Relaxed structures from a DFT study of P substituting for Ni at the coincidence interface of Pnma NiSi(010) with Ta-terminated WC-type TaN(0001)

They can include metastable forms and reference structures, such as a clean host or a free molecule. Learned potentials proposed many of the starting structures, and made any amorphous part.

A periodic cell (N57Ni71PSi72Ta76), relaxed in r2SCAN with the first 58 atoms held:
277
Lattice="5.1101 5.5699 0 -15.3303 11.1397 0 -0.7997 1.3897 23.2833" pbc="T T T"
Ni -5.706 10.782 0.133
Si 3.203 4.311 0.188
Ni 1.537 6.147 0.25
Si -11.714 9.911 0.244
Ni -13.407 11.469 0.21
Si -9.02 13.521 0.212
Ni -1.057 0.913 0.331
Si 0.641 2.353 0.281
Si -1.726 4.547 0.31
Si -9.802 7.371 0.289
Si -7.123 8.72 0.261
Ni -8.191 11.133 0.304
Ni -10.764 12.067 0.304
Ni -5.947 6.6 0.428
Ni -0.877 6.773 0.406
Si -4.217 8.342 0.368
Si -1.801 9.191 0.352
Ni -3.2 11.145 0.428
Ni -3.438 6.082 0.469
Si 0.846 8.458 0.471
N -1.903 2.437 19.924
N 2.139 5.364 19.903
N 0.242 7.666 19.917
N -12.416 11.509 19.925
N -9.488 11.824 19.906
N -6.497 12.125 19.926
N -14.309 13.854 19.919
N -11.359 14.149 19.904
N -8.415 14.457 19.9
N -10.294 16.795 19.917
N -3.801 4.75 19.964
N -0.84 5.051 19.951
N -5.695 7.109 19.98
N -2.747 7.384 19.996
N -10.554 9.184 19.959
N -7.588 9.476 19.951
N -4.634 9.766 19.971
N -1.7 10.045 20.001
N -3.565 12.411 19.983
Ta 1.862 7.042 21.324
Ta -7.904 11.197 21.326
Ta -9.766 13.466 21.331
Ta -0.34 1.745 21.382
Ta 0.819 4.392 21.363
Ta -4.139 6.348 21.449
Ta -1.116 6.737 21.421
Ta -5.986 8.781 21.414
Ta -0.087 9.301 21.376
Ta -4.951 11.445 21.409
Ta -12.706 13.131 21.354
Ta -6.839 13.784 21.362
Ta -11.604 15.769 21.408
Ta -8.736 16.132 21.385
Ta -2.147 4.115 21.474
Ta -7.13 6.185 21.466
Ta -8.928 8.512 21.467
Ta -3.072 9.076 21.471
Ta -10.824 10.837 21.452
Ni -10.804 14.223 1.748
Si -7.15 12.469 1.821
Si -12.506 12.71 1.831
Si -9.958 16.375 1.755
Ni -0.779 3.146 1.95
Ni 1.778 3.715 1.896
Si 0.142 5.34 1.929
Si -9.849 10.758 1.924
Ni -8.221 14.826 1.865
Si 2.617 7.212 1.953
Ni -10.771 8.623 1.973
Ni -3.255 3.897 2.147
Si -4.981 5.381 2.101
Si -7.465 6.966 2.12
Ni -5.759 8.615 2.124
Si -2.369 7.158 2.155
Ni -0.662 8.7 2.221
Ni -8.228 9.21 2.197
Si -4.854 10.797 2.188
Ni -3.198 9.307 2.257
Ni -0.764 0.941 3.457
Si 0.928 2.441 3.547
Si 3.484 4.317 3.454
Ni -13.496 11.402 3.514
Ni -10.908 12.102 3.5
Si -9.222 13.607 3.509
Ni 1.789 5.866 3.622
Si -11.79 9.904 3.577
Ni -8.355 11.419 3.641
Si -1.603 4.416 3.7
Ni -0.745 6.571 3.742
Si -9.295 7.994 3.736
Ni -3.325 5.887 3.814
Si 0.943 8.073 3.771
Si -6.698 9.862 3.805
Ni -5.854 12.072 3.768
Ni -5.883 6.544 3.868
Si -4.224 8.063 3.855
Si -1.608 9.937 3.861
Ni -3.319 11.396 3.859
Si -10.008 16.398 5.144
Ni -0.618 3.08 5.233
Ni 1.927 3.738 5.216
Si 2.812 7.143 5.241
Si -10.022 10.836 5.239
Si -12.536 12.689 5.166
Ni -10.869 14.215 5.16
Ni -8.322 14.885 5.225
Si 0.26 5.272 5.335
Ni -10.904 8.641 5.337
Si -7.48 12.705 5.322
Ni -3.194 3.763 5.394
Si -2.33 7.16 5.44
Ni -8.356 9.298 5.383
Si -4.914 5.26 5.488
Si -7.487 7.122 5.512
Ni -0.642 8.654 5.486
Ni -3.231 9.311 5.515
Si -4.943 10.806 5.487
Ni -5.798 8.636 5.556
Ni -0.697 0.977 6.822
Ni -13.51 11.443 6.842
Si 0.956 2.515 6.923
Ni 1.902 5.873 6.939
Ni -10.994 12.116 6.903
Si -9.326 13.654 6.891
Si -11.807 15.436 6.886
Si -1.521 4.363 6.95
Ni -3.269 5.823 7.043
Ni -0.665 6.556 7.049
Si -11.828 9.911 6.973
Ni -8.493 11.434 6.952
Si -9.386 8.014 7.052
Si 1.03 8.055 7.095
Ni -3.338 11.377 7.149
Ni -5.956 12.099 7.098
Ni -5.874 6.524 7.178
Si -4.189 8.053 7.215
Si -6.853 9.894 7.171
Si -1.615 9.886 7.211
Ni -8.346 14.951 8.541
Si -10.029 16.452 8.453
Ni -0.521 3.227 8.636
Ni 1.967 3.729 8.588
Si -2.303 7.095 8.629
Si 3.004 7.075 8.586
Si -10.05 10.896 8.617
Si -12.568 12.66 8.572
Si -7.666 12.744 8.634
Ni -10.862 14.218 8.598
Ni -3.038 3.756 8.675
Si 0.396 5.358 8.672
Ni -8.477 9.197 8.697
Si -4.82 5.255 8.78
Si -7.532 7.1 8.83
Ni -11.037 8.644 8.794
Ni -5.857 8.634 8.813
Ni -0.503 8.614 8.794
Si -4.974 10.882 8.757
Ni -3.218 9.296 8.891
Ni -13.668 11.495 10.19
Ni 2.213 5.645 10.387
Ni -3.205 5.705 10.393
Ni -5.851 6.546 10.43
Ni -11.11 12.152 10.361
Si 0.83 2.616 10.478
Si -1.217 4.634 10.469
Si -9.756 7.657 10.501
Si -12.065 9.955 10.521
Ni -6.483 11.958 10.511
Si -12.086 14.583 10.502
Si -9.501 14.731 10.495
Ni -1.779 2.436 10.643
Si 4.464 5.982 10.588
P 0.203 6.682 10.65
Si -4.194 7.95 10.576
Si -7.31 9.697 10.614
Si -1.426 9.991 10.625
Ni -3.192 11.489 10.569
Si -8.817 12.167 10.647
Si -3.921 3.397 10.689
Ni -1.936 7.822 10.719
Ni -9.727 9.936 10.704
Ni -5.032 9.962 10.758
Ta -12.725 13.168 12.631
Ta 0.719 4.389 12.661
Ta 1.779 7.019 12.694
Ta -3.054 9.137 12.742
Ta -13.784 10.518 12.697
Ta -9.738 13.473 12.73
Ta -6.697 13.798 12.658
Ta -11.653 15.822 12.731
Ta -0.356 1.747 12.78
Ta -2.285 4.08 12.78
Ta -7.013 6.111 12.786
Ta -4.094 6.419 12.768
Ta -1.169 6.64 12.778
Ta -8.811 8.506 12.774
Ta -5.95 8.745 12.766
Ta -0.124 9.341 12.817
Ta -10.793 10.906 12.768
Ta -7.821 11.159 12.783
Ta -4.891 11.475 12.767
N -1.943 2.409 14.194
N 1.023 2.73 14.158
N -3.844 4.76 14.245
N -0.867 5.028 14.214
N 2.091 5.351 14.16
N -8.628 6.828 14.234
N -5.681 7.105 14.245
N -2.759 7.409 14.212
N 0.195 7.673 14.214
N -10.499 9.183 14.179
N -7.527 9.471 14.234
N -4.628 9.77 14.215
N -1.687 10.052 14.249
N -12.418 11.507 14.163
N -9.429 11.815 14.214
N -6.467 12.126 14.201
N -11.358 14.149 14.155
N -8.351 14.452 14.164
N -10.267 16.785 14.185
Ta -0.326 1.736 15.617
Ta -2.218 4.072 15.643
Ta 0.747 4.372 15.595
Ta -1.144 6.71 15.647
Ta 1.819 7.007 15.613
Ta -8.915 8.494 15.643
Ta -10.804 10.836 15.62
Ta -7.836 11.137 15.636
Ta -4.884 11.426 15.647
Ta -12.696 13.174 15.583
Ta -9.729 13.476 15.605
Ta -6.762 13.776 15.601
Ta -11.623 15.809 15.601
Ta -8.657 16.109 15.599
Ta -7.047 6.141 15.671
Ta -4.094 6.425 15.661
Ta -5.963 8.781 15.656
Ta -3.021 9.066 15.655
Ta -0.067 9.351 15.665
N 2.099 5.349 17.043
N -12.421 11.516 17.044
N -14.303 13.86 17.042
N -11.35 14.152 17.035
N -8.383 14.454 17.042
N -10.27 16.786 17.047
N -1.935 2.421 17.063
N -3.822 4.762 17.099
N -0.861 5.055 17.076
N -5.699 7.114 17.11
N -2.748 7.404 17.103
N 0.211 7.692 17.08
N -10.536 9.179 17.066
N -7.575 9.468 17.086
N -4.618 9.757 17.099
N -1.674 10.043 17.112
N -9.462 11.813 17.057
N -6.496 12.116 17.068
N -3.542 12.403 17.101
Ta -0.324 1.743 18.495
Ta -2.205 4.082 18.535
Ta 0.756 4.376 18.496
Ta -1.135 6.714 18.533
Ta 1.833 7.014 18.49
Ta -8.931 8.496 18.54
Ta -5.974 8.779 18.543
Ta -0.059 9.353 18.535
Ta -10.819 10.834 18.514
Ta -7.857 11.132 18.501
Ta -4.897 11.425 18.534
Ta -12.7 13.176 18.482
Ta -9.745 13.475 18.478
Ta -6.781 13.776 18.502
Ta -11.623 15.814 18.49
Ta -8.664 16.11 18.493
Ta -7.053 6.139 18.562
Ta -4.093 6.423 18.556
Ta -3.018 9.064 18.561

A periodic cell (N57Ni71PSi72Ta76), relaxed in r2SCAN with the first 58 atoms held:
277
Lattice="5.1101 5.5699 0 -15.3303 11.1397 0 -0.7997 1.3897 23.2833" pbc="T T T"
Ni -5.706 10.782 0.133
Si 3.203 4.311 0.188
Ni 1.537 6.147 0.25
Si -11.714 9.911 0.244
Ni -13.407 11.469 0.21
Si -9.02 13.521 0.212
Ni -1.057 0.913 0.331
Si 0.641 2.353 0.281
Si -1.726 4.547 0.31
Si -9.802 7.371 0.289
Si -7.123 8.72 0.261
Ni -8.191 11.133 0.304
Ni -10.764 12.067 0.304
Ni -5.947 6.6 0.428
Ni -0.877 6.773 0.406
Si -4.217 8.342 0.368
Si -1.801 9.191 0.352
Ni -3.2 11.145 0.428
Ni -3.438 6.082 0.469
Si 0.846 8.458 0.471
N -1.903 2.437 19.924
N 2.139 5.364 19.903
N 0.242 7.666 19.917
N -12.416 11.509 19.925
N -9.488 11.824 19.906
N -6.497 12.125 19.926
N -14.309 13.854 19.919
N -11.359 14.149 19.904
N -8.415 14.457 19.9
N -10.294 16.795 19.917
N -3.801 4.75 19.964
N -0.84 5.051 19.951
N -5.695 7.109 19.98
N -2.747 7.384 19.996
N -10.554 9.184 19.959
N -7.588 9.476 19.951
N -4.634 9.766 19.971
N -1.7 10.045 20.001
N -3.565 12.411 19.983
Ta 1.862 7.042 21.324
Ta -7.904 11.197 21.326
Ta -9.766 13.466 21.331
Ta -0.34 1.745 21.382
Ta 0.819 4.392 21.363
Ta -4.139 6.348 21.449
Ta -1.116 6.737 21.421
Ta -5.986 8.781 21.414
Ta -0.087 9.301 21.376
Ta -4.951 11.445 21.409
Ta -12.706 13.131 21.354
Ta -6.839 13.784 21.362
Ta -11.604 15.769 21.408
Ta -8.736 16.132 21.385
Ta -2.147 4.115 21.474
Ta -7.13 6.185 21.466
Ta -8.928 8.512 21.467
Ta -3.072 9.076 21.471
Ta -10.824 10.837 21.452
Si -7.151 12.474 1.819
Si -12.5 12.723 1.824
Ni -10.798 14.233 1.75
Si -9.955 16.387 1.765
Ni 1.783 3.727 1.895
Si 0.146 5.354 1.937
Si 2.628 7.228 1.945
Si -9.846 10.763 1.925
Ni -8.218 14.831 1.862
Ni -0.77 3.159 1.954
Ni -10.769 8.628 1.974
Ni -3.248 3.906 2.142
Si -4.984 5.386 2.1
Si -7.466 6.969 2.119
Ni -5.76 8.619 2.125
Si -2.353 7.172 2.15
Ni -0.653 8.709 2.228
Ni -8.228 9.215 2.197
Si -4.855 10.803 2.187
Ni -3.195 9.318 2.251
Ni -0.752 0.963 3.475
Si 3.501 4.336 3.455
Ni -13.485 11.419 3.507
Ni -10.902 12.115 3.499
Si -9.221 13.622 3.512
Si 0.941 2.463 3.554
Ni 1.811 5.89 3.611
Si -11.787 9.914 3.576
Ni -8.355 11.43 3.643
Si -1.59 4.433 3.702
Si -9.295 8.002 3.738
Ni -3.321 5.903 3.784
Ni -0.73 6.59 3.76
Si 0.966 8.092 3.779
Si -6.701 9.87 3.804
Ni -5.854 12.081 3.766
Ni -5.883 6.559 3.866
Si -4.221 8.076 3.85
Si -1.609 9.957 3.856
Ni -3.323 11.405 3.859
Si -9.986 16.42 5.146
Ni 1.959 3.767 5.215
Si -10.022 10.848 5.242
Si -12.519 12.705 5.164
Ni -10.857 14.241 5.174
Ni -8.315 14.902 5.226
Ni -0.589 3.12 5.252
Si 0.313 5.305 5.336
Si 2.832 7.169 5.258
Ni -10.902 8.654 5.339
Si -7.475 12.717 5.319
Ni -3.173 3.797 5.398
Si -2.35 7.18 5.421
Ni -8.357 9.305 5.385
Si -4.902 5.28 5.482
Si -7.485 7.126 5.513
Ni -0.64 8.682 5.465
Ni -3.235 9.323 5.519
Si -4.948 10.816 5.486
Ni -5.8 8.643 5.553
Ni -0.633 1.029 6.803
Si 1.028 2.575 6.949
Si -1.497 4.433 6.946
Ni -8.486 11.449 6.948
Ni -13.495 11.481 6.851
Ni -10.986 12.129 6.909
Si -9.316 13.673 6.895
Si -11.801 15.485 6.908
Ni 1.947 5.939 7.005
Ni -0.672 6.618 6.968
Si -9.384 8.016 7.049
Si -11.836 9.927 6.975
Ni -3.266 5.857 7.066
Si 1.041 8.107 7.101
Ni -5.957 12.107 7.103
Ni -5.872 6.524 7.177
Si -4.188 8.056 7.217
Si -6.847 9.904 7.166
Si -1.62 9.883 7.209
Ni -3.339 11.38 7.15
Si -10.045 16.509 8.499
Ni -0.444 3.302 8.565
Si 0.376 5.453 8.6
Si 3.093 7.222 8.556
Si -10.039 10.88 8.6
Si -12.56 12.664 8.598
Si -7.672 12.764 8.632
Ni -10.844 14.247 8.572
Ni -8.353 14.983 8.556
Ni -3.012 3.817 8.681
Ni 2.006 3.793 8.722
Si -2.271 7.085 8.666
Ni -8.465 9.204 8.684
Si -4.854 5.231 8.78
Si -7.534 7.102 8.831
Ni -11.036 8.647 8.786
Ni -5.856 8.636 8.809
Ni -0.513 8.592 8.789
Si -4.97 10.887 8.76
Ni -3.228 9.292 8.896
Ni -13.68 11.508 10.247
Ni -3.318 5.686 10.414
Ni -5.877 6.537 10.436
Ni -11.082 12.071 10.369
Si 0.863 2.586 10.455
Si -1.23 4.934 10.497
Si 4.197 6.074 10.504
Si -9.762 7.663 10.501
Si -12.058 9.931 10.525
Ni -6.48 11.963 10.506
Si -9.458 14.819 10.526
Ni -1.597 2.699 10.638
Ni 0.248 6.646 10.591
Si -4.228 7.954 10.589
Si 1.19 8.768 10.645
Si -7.314 9.697 10.612
Si -1.464 9.98 10.613
Ni -3.209 11.494 10.57
Si -8.793 12.181 10.65
Si -11.835 14.268 10.568
P 1.882 5.159 10.691
Ni -9.706 9.935 10.7
Ni -1.998 7.811 10.754
Ni -5.049 9.969 10.761
Ta -0.335 1.702 12.741
Ta 0.639 4.338 12.68
Ta 1.816 6.988 12.684
Ta -3.066 9.145 12.75
Ta -13.747 10.496 12.735
Ta -12.746 13.145 12.659
Ta -9.751 13.475 12.722
Ta -6.701 13.784 12.664
Ta -11.656 15.806 12.687
Ta -2.309 4.079 12.761
Ta -7.026 6.104 12.785
Ta -4.109 6.428 12.78
Ta -1.205 6.645 12.803
Ta -8.814 8.501 12.776
Ta -5.961 8.745 12.772
Ta -0.116 9.321 12.767
Ta -10.785 10.884 12.774
Ta -7.827 11.153 12.786
Ta -4.898 11.473 12.771
N 2.075 5.33 14.145
N -1.951 2.398 14.186
N 1.014 2.705 14.178
N -3.858 4.754 14.236
N -0.903 5.034 14.215
N -8.633 6.824 14.237
N -5.687 7.101 14.247
N -2.767 7.411 14.22
N 0.197 7.654 14.192
N -10.503 9.177 14.184
N -7.532 9.466 14.239
N -4.637 9.768 14.221
N -1.689 10.042 14.24
N -12.41 11.495 14.183
N -9.433 11.807 14.216
N -6.472 12.119 14.208
N -11.359 14.136 14.155
N -8.354 14.434 14.176
N -10.273 16.76 14.175
Ta -0.335 1.725 15.607
Ta -2.227 4.063 15.638
Ta 0.738 4.361 15.599
Ta -1.149 6.707 15.647
Ta 1.814 6.996 15.6
Ta -8.918 8.488 15.647
Ta -0.07 9.343 15.648
Ta -10.806 10.83 15.626
Ta -7.84 11.132 15.639
Ta -12.702 13.166 15.591
Ta -9.733 13.467 15.606
Ta -6.765 13.769 15.606
Ta -11.629 15.797 15.592
Ta -8.662 16.099 15.607
Ta -7.05 6.136 15.669
Ta -4.1 6.42 15.662
Ta -5.967 8.778 15.66
Ta -3.023 9.063 15.657
Ta -4.887 11.422 15.65
N 2.094 5.343 17.038
N -12.424 11.511 17.05
N -14.311 13.853 17.042
N -11.353 14.147 17.035
N -8.386 14.448 17.046
N -10.277 16.78 17.044
N -1.94 2.414 17.057
N -3.826 4.756 17.094
N -0.866 5.048 17.074
N -5.701 7.11 17.111
N -2.752 7.401 17.104
N 0.208 7.689 17.075
N -10.538 9.174 17.07
N -7.577 9.465 17.089
N -4.621 9.754 17.101
N -1.673 10.039 17.109
N -9.464 11.809 17.06
N -6.498 12.112 17.071
N -3.543 12.399 17.102
Ta -0.327 1.74 18.492
Ta -2.207 4.079 18.532
Ta 0.753 4.374 18.495
Ta -1.136 6.712 18.531
Ta 1.831 7.011 18.486
Ta -8.933 8.494 18.541
Ta -5.975 8.777 18.544
Ta -0.06 9.35 18.532
Ta -10.821 10.832 18.517
Ta -7.858 11.13 18.503
Ta -4.898 11.423 18.535
Ta -12.703 13.174 18.484
Ta -9.747 13.473 18.479
Ta -6.782 13.774 18.505
Ta -11.626 15.811 18.488
Ta -8.667 16.108 18.494
Ta -7.053 6.136 18.562
Ta -4.094 6.42 18.556
Ta -3.018 9.062 18.561

A periodic cell (N57Ni71PSi72Ta76), relaxed in r2SCAN with the first 58 atoms held:
277
Lattice="5.1101 5.5699 0 -15.3303 11.1397 0 -0.7997 1.3897 23.2833" pbc="T T T"
Ni -5.706 10.782 0.133
Si 3.203 4.311 0.188
Ni 1.537 6.147 0.25
Si -11.714 9.911 0.244
Ni -13.407 11.469 0.21
Si -9.02 13.521 0.212
Ni -1.057 0.913 0.331
Si 0.641 2.353 0.281
Si -1.726 4.547 0.31
Si -9.802 7.371 0.289
Si -7.123 8.72 0.261
Ni -8.191 11.133 0.304
Ni -10.764 12.067 0.304
Ni -5.947 6.6 0.428
Ni -0.877 6.773 0.406
Si -4.217 8.342 0.368
Si -1.801 9.191 0.352
Ni -3.2 11.145 0.428
Ni -3.438 6.082 0.469
Si 0.846 8.458 0.471
N -1.903 2.437 19.924
N 2.139 5.364 19.903
N 0.242 7.666 19.917
N -12.416 11.509 19.925
N -9.488 11.824 19.906
N -6.497 12.125 19.926
N -14.309 13.854 19.919
N -11.359 14.149 19.904
N -8.415 14.457 19.9
N -10.294 16.795 19.917
N -3.801 4.75 19.964
N -0.84 5.051 19.951
N -5.695 7.109 19.98
N -2.747 7.384 19.996
N -10.554 9.184 19.959
N -7.588 9.476 19.951
N -4.634 9.766 19.971
N -1.7 10.045 20.001
N -3.565 12.411 19.983
Ta 1.862 7.042 21.324
Ta -7.904 11.197 21.326
Ta -9.766 13.466 21.331
Ta -0.34 1.745 21.382
Ta 0.819 4.392 21.363
Ta -4.139 6.348 21.449
Ta -1.116 6.737 21.421
Ta -5.986 8.781 21.414
Ta -0.087 9.301 21.376
Ta -4.951 11.445 21.409
Ta -12.706 13.131 21.354
Ta -6.839 13.784 21.362
Ta -11.604 15.769 21.408
Ta -8.736 16.132 21.385
Ta -2.147 4.115 21.474
Ta -7.13 6.185 21.466
Ta -8.928 8.512 21.467
Ta -3.072 9.076 21.471
Ta -10.824 10.837 21.452
Ni -10.792 14.231 1.745
Si -7.1 12.467 1.796
Si -12.499 12.727 1.817
Si -9.95 16.383 1.752
Ni -0.772 3.152 1.945
Ni 1.782 3.729 1.891
Si 0.143 5.348 1.933
Si 2.622 7.22 1.948
Si -9.832 10.771 1.923
Ni -8.208 14.841 1.852
Ni -10.745 8.636 1.973
Ni -3.241 3.899 2.141
Si -4.968 5.38 2.096
Si -7.441 6.977 2.119
Ni -5.735 8.617 2.127
Si -2.347 7.156 2.155
Ni -0.644 8.7 2.222
Ni -8.201 9.231 2.192
Si -4.82 10.801 2.18
Ni -3.171 9.308 2.254
Ni -0.75 0.958 3.447
Si 3.499 4.331 3.449
Si 0.938 2.462 3.548
Ni -13.479 11.426 3.497
Ni -10.883 12.132 3.484
Si -9.195 13.631 3.499
Ni 1.806 5.876 3.618
Si -11.762 9.941 3.554
Ni -8.315 11.445 3.619
Si -1.586 4.412 3.704
Si -9.244 8.007 3.734
Ni -3.299 5.885 3.807
Ni -0.724 6.573 3.754
Si 0.965 8.087 3.782
Si -6.663 9.883 3.791
Ni -3.274 11.402 3.85
Ni -5.807 12.09 3.761
Ni -5.842 6.541 3.869
Si -4.174 8.058 3.85
Si -1.573 9.937 3.866
Si -12.513 12.72 5.142
Ni -10.834 14.243 5.147
Si -9.99 16.423 5.132
Ni 1.949 3.752 5.217
Si 2.841 7.144 5.238
Si -9.967 10.88 5.216
Ni -8.283 14.934 5.194
Ni -0.6 3.089 5.252
Si 0.284 5.276 5.338
Ni -10.854 8.684 5.303
Si -7.441 12.764 5.274
Ni -3.155 3.771 5.42
Ni -8.305 9.325 5.378
Si -4.864 5.266 5.506
Si -7.428 7.133 5.498
Si -2.301 7.139 5.463
Ni -5.737 8.633 5.519
Ni -0.612 8.654 5.489
Ni -3.185 9.305 5.526
Si -4.876 10.808 5.455
Ni -0.673 0.981 6.831
Ni -13.484 11.476 6.823
Ni -10.944 12.196 6.845
Si 0.971 2.531 6.934
Ni 1.94 5.866 6.928
Si -11.782 10.005 6.906
Ni -8.41 11.51 6.911
Si -9.244 13.703 6.882
Si -11.767 15.439 6.885
Si -1.469 4.376 6.996
Ni -0.608 6.551 7.042
Si -9.319 8.053 7.028
Ni -5.884 12.149 7.018
Ni -3.221 5.825 7.113
Si 1.077 8.056 7.104
Si -6.754 9.944 7.089
Ni -3.282 11.399 7.143
Ni -5.828 6.515 7.203
Si -4.138 8.021 7.219
Si -1.577 9.873 7.221
Ni -8.351 9.363 8.539
Si -9.969 11.015 8.538
Ni -8.256 14.999 8.536
Si -9.985 16.458 8.456
Ni 2.018 3.719 8.575
Si 3.007 7.067 8.605
Ni -10.901 8.792 8.64
Si -4.95 10.815 8.601
Si -12.516 12.664 8.552
Si -7.503 12.805 8.608
Ni -10.8 14.222 8.59
Ni -0.481 3.244 8.665
Ni -3.008 3.75 8.708
Si 0.507 5.399 8.733
Si -2.183 7.045 8.717
Si -7.557 7.22 8.728
Si -4.803 5.234 8.832
Ni -0.464 8.577 8.793
Ni -5.819 8.68 8.868
Ni -3.159 9.252 8.856
Ni -13.615 11.493 10.183
Ni -11.061 12.209 10.347
Ni 2.292 5.6 10.419
Ni -3.162 5.687 10.402
Ni -5.913 6.581 10.401
Si 0.859 2.599 10.486
Si -1.11 4.695 10.522
Si -11.979 9.956 10.512
Si -12.043 14.556 10.499
Si -9.429 14.758 10.483
Ni -1.777 2.464 10.643
Si 4.511 6.011 10.595
Ni 0.118 6.677 10.582
Si -4.243 8.012 10.597
Si -7.227 9.707 10.566
Si -1.356 9.983 10.624
Ni -9.539 10.173 10.591
Ni -6.51 11.888 10.59
Si -8.741 12.332 10.627
Si -10.299 8.059 10.693
Si 1.117 8.801 10.676
Ni -4.673 10.234 10.687
P -8.423 6.557 10.808
Ni -2.031 7.881 10.78
Ta -12.735 13.168 12.636
Ta 0.711 4.397 12.655
Ta 1.783 6.989 12.701
Ta -8.84 8.495 12.732
Ta -5.943 8.755 12.719
Ta -13.816 10.529 12.705
Ta -10.821 10.87 12.746
Ta -9.793 13.482 12.729
Ta -6.822 13.78 12.723
Ta -11.669 15.836 12.742
Ta -0.365 1.766 12.793
Ta -2.319 4.079 12.763
Ta -7.037 6.099 12.802
Ta -4.118 6.411 12.753
Ta -1.197 6.622 12.774
Ta -3.054 9.114 12.798
Ta -0.135 9.31 12.807
Ta -7.879 11.125 12.78
Ta -4.948 11.472 12.81
N -1.959 2.408 14.194
N 1.008 2.727 14.175
N -3.866 4.756 14.236
N -0.892 5.029 14.207
N 2.078 5.353 14.165
N -8.653 6.821 14.236
N -5.7 7.105 14.233
N -2.779 7.404 14.213
N 0.181 7.656 14.206
N -10.543 9.168 14.17
N -7.559 9.459 14.222
N -4.649 9.764 14.224
N -12.443 11.508 14.164
N -9.467 11.811 14.205
N -6.507 12.099 14.223
N -11.388 14.151 14.165
N -8.413 14.459 14.182
N -10.289 16.791 14.193
N -1.697 10.032 14.266
Ta -0.34 1.738 15.621
Ta -2.232 4.071 15.638
Ta 0.734 4.371 15.595
Ta -1.158 6.706 15.644
Ta 1.805 7.006 15.611
Ta -8.937 8.488 15.637
Ta -5.985 8.775 15.644
Ta -10.826 10.83 15.616
Ta -7.864 11.128 15.638
Ta -12.715 13.172 15.59
Ta -9.754 13.472 15.61
Ta -6.788 13.767 15.615
Ta -11.64 15.808 15.608
Ta -8.679 16.11 15.605
Ta -7.063 6.135 15.675
Ta -4.113 6.421 15.657
Ta -3.038 9.062 15.669
Ta -0.081 9.346 15.661
Ta -4.903 11.419 15.659
N 2.087 5.349 17.046
N -12.435 11.514 17.047
N -14.314 13.86 17.046
N -11.363 14.15 17.041
N -8.399 14.451 17.046
N -1.945 2.422 17.064
N -3.833 4.761 17.096
N -0.872 5.052 17.075
N -5.711 7.112 17.107
N -2.761 7.399 17.104
N 0.2 7.69 17.079
N -10.551 9.175 17.065
N -7.591 9.461 17.082
N -4.636 9.752 17.101
N -1.682 10.04 17.115
N -9.479 11.808 17.057
N -6.514 12.11 17.074
N -3.555 12.4 17.101
N -10.282 16.786 17.052
Ta -0.33 1.744 18.497
Ta -2.211 4.082 18.533
Ta 0.75 4.377 18.497
Ta -1.14 6.714 18.532
Ta 1.827 7.014 18.491
Ta -8.939 8.493 18.539
Ta -5.982 8.776 18.541
Ta -0.064 9.352 18.535
Ta -10.827 10.831 18.514
Ta -7.865 11.128 18.502
Ta -4.905 11.422 18.537
Ta -12.707 13.175 18.485
Ta -9.752 13.473 18.48
Ta -6.788 13.773 18.506
Ta -11.629 15.813 18.493
Ta -8.671 16.109 18.496
Ta -7.059 6.137 18.563
Ta -4.099 6.422 18.555
Ta -3.024 9.062 18.564
